A native O interstitial in Li₂PdO₂ (space group Immm) was studied in r2SCAN with HSE06 band edges (remark: further charges may be stable), where its number of unpaired electrons (q = 0) equals 0.00 and its number of unpaired electrons (q = -1) equals 1.

The (101) face of iron trialuminide (FeAl₃) (space group P4₂/mnm) (terminated by a half layer of Al over Al and Al and, on the other side, terminated by a half layer of Al over Fe) was studied in DFT-r2SCAN, where its mean specific surface energy equals 2.00 J m-2, its depth of empty surface states below the conduction band minimum equals 0.16 eV and its mean tensile surface stress τ (in-plane average) equals 1.3 N/m.